Computed values

Within GGA-PBEsol, randomly placed Ca vacancies in Al2Ca [Fd-3m] (5.9 per 100 lattice sites, or 18% of the Ca sites) is found to have a typical nearest-neighbor distance d(Ca–Ca) of 3.46 Å, a typical separation of Ca from its nearest Al neighbour of 3.20 Å and a typical nearest-neighbor distance d(Al–Al) of 2.77 Å.
Randomly placed Ca atoms on Al sites in Al4Ca [I4/mmm] (6.0 per 100 lattice sites, or 8% of the Al sites) was studied in GGA-PBEsol (remark: the lattice partly rebuilt itself on relaxing), where its typical nearest-neighbor distance d(Ca–Ca) equals 3.62 Å, its typical separation of Ca from its nearest Al neighbour equals 3.10 Å and its typical nearest-neighbor distance d(Al–Al) equals 2.62 Å.